Simulation summary

Calculations on a (0001)-oriented trigonal MgSi<sub>4</sub>C<sub>4</sub>O surface (space group P-3m1) with r²SCAN+rVV10 yield a VBM depth below vacuum of 3.03 eV.
Calculations on a (001)-oriented tetragonal Yb<sub>4</sub>SiTe<sub>2</sub> surface (space group I-42d) with r2SCAN meta-GGA yield a VBM depth below vacuum of 3.14 eV.
With r2SCAN meta-GGA, we obtain for a (001)-oriented monoclinic rubidium dititanate surface (space group C2/m) a VBM depth below vacuum of 4.97 eV.
With r2SCAN meta-GGA, we obtain for the (001) surface of GeAs (space group C2/c) a VBM depth below vacuum of 5.43 eV.
Calculations on the (11-20) surface of Sr4Ga6O12(O2) (space group R3m) with r2SCAN meta-GGA yield a VBM depth below vacuum of 4.11 eV.
With r2SCAN meta-GGA, we obtain for a (211)-oriented cubic dysprosium pyrogermanate surface (space group Fd-3m) (remark: 4f levels left out) a VBM depth below vacuum of 5.82 eV.
Calculations on a (11-20)-oriented trigonal Mg<sub>15</sub>Te<sub>4</sub>Se<sub>11</sub> surface (space group P3m1) with r2SCAN meta-GGA yield a VBM depth below vacuum of 5.78 eV.
Calculations on a (112)-oriented scandium aluminate perovskite surface with r2SCAN meta-GGA yield a VBM depth below vacuum of 6.84 eV.